First-principles data

Cu<sub>3</sub>Bi (space group P6<sub>3</sub>/mmc, no. 194)
functional: r2SCAN meta-GGA
formation enthalpy: 0.19 eV atom⁻¹

Ti<sub>10</sub>FeCo (space group I4/mmm, no. 139)
functional: SevenNet-0 (machine-learned potential)
formation enthalpy: -0.15 eV atom⁻¹

C<sub>10</sub>Br<sub>8</sub> (space group P2<sub>1</sub>/c, no. 14)
functional: r2SCAN+D4
remark: doubtful: it includes the strain energy of another functional's geometry
formation enthalpy: 0.11 eV atom⁻¹

SbSe2 (space group C2/m)
functional: PET-OMAD-S (machine-learned potential)
remark: doubtful: it includes the strain energy of another functional's geometry
formation enthalpy: -0.20 eV atom⁻¹

ZrTiIr (space group Imma, no. 74)
functional: MS-PBEl
remark: doubtful: it includes the strain energy of another functional's geometry
formation enthalpy: -0.81 eV atom⁻¹

IrTaO<sub>4</sub> (space group P2/c, no. 13)
functional: HSE06 hybrid DFT
remark: doubtful: it includes the strain energy of another functional's geometry
formation enthalpy: -1.93 eV atom⁻¹

Zr<sub>3</sub>B<sub>2</sub> (space group P4/mbm, no. 127)
functional: AM05
remark: doubtful: it includes the strain energy of another functional's geometry
formation enthalpy: -0.51 eV atom⁻¹

C<sub>6</sub>H<sub>14</sub>Cl<sub>4</sub>CoN<sub>2</sub> (space group P2<sub>1</sub>/c, no. 14)
functional: SCAN+rVV10
remark: doubtful: it includes the strain energy of another functional's geometry
formation enthalpy: -0.41 eV atom⁻¹

IBr<sub>3</sub> (space group P-1, no. 2)
functional: r2SCAN+D3(BJ)
formation enthalpy: -0.36 eV atom⁻¹

HfZrSe<sub>2</sub>Te<sub>2</sub> (space group Cm, no. 8)
functional: r2SCAN-L
remark: doubtful: it includes the strain energy of another functional's geometry
formation enthalpy: -1.23 eV atom⁻¹

RhNi2Cu2Al5 (space group P4mm)
functional: PET-OMat-S (machine-learned potential)
formation enthalpy: -0.55 eV atom⁻¹

Rb<sub>2</sub>CaH<sub>4</sub> (space group I4/mmm, no. 139)
functional: SevenNet-0 (machine-learned potential)
formation enthalpy: -0.35 eV atom⁻¹

SnSTe (space group P3m1, no. 156)
functional: PET-OMAD-S (machine-learned potential)
remark: doubtful: it includes the strain energy of another functional's geometry
formation enthalpy: -0.19 eV atom⁻¹

PbMg5S4Se2 (space group P3m1)
functional: TPSS
remark: doubtful: it includes the strain energy of another functional's geometry
formation enthalpy: -1.26 eV atom⁻¹

LiYbAg<sub>2</sub>P<sub>2</sub> (space group P-3m1, no. 164)
functional: PET-OMat-S (machine-learned potential)
formation enthalpy: -0.64 eV atom⁻¹

Ru<sub>6</sub>Al<sub>5</sub>P (space group Immm, no. 71)
functional: PET-OMat-S (machine-learned potential)
formation enthalpy: -0.65 eV atom⁻¹

CoPd<sub>5</sub> (space group R32, no. 155)
functional: PET-OMat-S (machine-learned potential)
formation enthalpy: 0.04 eV atom⁻¹

Cd<sub>5</sub>HgSSe<sub>5</sub> (space group P3m1, no. 156)
functional: PET-MAD-S 1.6 (machine-learned potential)
formation enthalpy: -0.67 eV atom⁻¹

Rh<sub>5</sub>Pt (space group Cmmm, no. 65)
functional: BEEF-vdW
formation enthalpy: -0.01 eV atom⁻¹

HfMn<sub>2</sub>Cu (space group P4/mmm, no. 123)
functional: WC
formation enthalpy: 0.16 eV atom⁻¹

SrGa<sub>2</sub>P<sub>2</sub> (space group P6<sub>3</sub>/mmc, no. 194)
functional: r2SCAN+D3(BJ)
remark: doubtful: it includes the strain energy of another functional's geometry
formation enthalpy: -0.80 eV atom⁻¹

TaZn<sub>2</sub> (space group Fd-3m, no. 227)
functional: mBEEF
formation enthalpy: -0.07 eV atom⁻¹

CoPd<sub>7</sub> (space group Fm-3m, no. 225)
functional: HSE06 hybrid DFT
formation enthalpy: -0.21 eV atom⁻¹

Hf<sub>3</sub>ZrSb<sub>2</sub>As<sub>2</sub> (space group P-3m1, no. 164), P-3m1-ordered, unlike-pair fraction 20%
functional: PET-MAD-S 1.6 (machine-learned potential)
formation enthalpy: -0.97 eV atom⁻¹